First-principles data

SrMgCu2Cd2 (P-3m1) by PET-OMAD-S (machine-learned potential) -> atomic volume 21.4 A^3/atom
CuBaTe₂ (I-4m2) by LDA (VWN) -> near-Fermi-level density of states (DOS, window half-width ≈ 0.2 eV) 0.555 states/eV per atom, mean Fermi velocity ⟨v_F⟩ 3.883 10⁵ m/s